[r²SCAN] YSc₂In₂N₅ (R3m): average electron effective mass = 0.58 m0